Compound  Symmetry  Case  Functional  Static relative permittivity  lab value
NiAs-type MgTe  P63/mmc  +1.5% shear strain between [1-100] and [11-20]  DFT (r2SCAN)  18.4  unstrained MgTe (β, wurtzite, P63mc): static permittivity = 6.1